RPBE run on boundary diffusion of Sc in hcp Ru along the (10-12)[1-210] symmetric tilt boundary (remark: the same calculation in r2SCAN missed its lab check) finished: substitutional scandium energy relative to the most stable scandium state there = 0.00 eV, excess energy of the Sc_Ru–V_Ru defect complex over the most favorable Sc state there = 1.13 eV